Al$_{12}$Cu$_7$Y$_2$ (P-3) | DFT-r2SCAN | field gradient Vzz (Y): -4.55 ×10²¹ V/m² | field gradient's asymmetry (Y): 0.00
SrIrPtAl5 (Imm2) | DFT-r2SCAN | field gradient Vzz (Sr): 7.92 ×10²¹ V/m² | field gradient's asymmetry (Sr): 0.25 | quadrupole coupling size (Sr): 58.4 MHz | highest NQR line (Sr): 9.68 MHz